F6 Ni1 Rb3 (C2/m) by r2SCAN+U => formation energy -2.6 eV/atom
K2 O3 Ti1 (Cmcm) by an optimally tuned hybrid (PBE-based) => theoretical excess of the least direct gap over the band gap, by the optimally tuned hybrid 0.00 eV, tuned share of exact exchange at short range 24.4 %, spread of the Wannier function that it's tuned on 1.15 Å²
Ba1 Mn1 Si1 Te4 (I-4) by r2SCAN+rVV10 => magnetic moment 0.0 μB/atom
O12 Ru3 Sr4 (R-3) by r²SCAN => theoretical band gap 0.0 eV